Simulation summary

HSE06 ΔSCF on r2SCAN+rVV10 geometries run on α-cristobalite SiO2(101) surface with 4.9 single silanol groups per nm², C atom (in C12H15HfO; bonded to 3 C and Hf; one of 2 alike) of the adsorbed product of the step O-Hf(MeCp)2(OMe)* + H2O → O-Hf(MeCp)2(OH)* + MeOH (earlier: Hf(MeCp)2Me(OMe) binds at O-H and loses Me as CH4), coverage 0.61 per nm² (remark: not checked against measurements; the product may have lower forms) finished: core-level C 1s binding-energy shift (relative to C bonded to 3 C and Hf in gaseous Hf(MeCp)2Me(OMe)) = 0.54 eV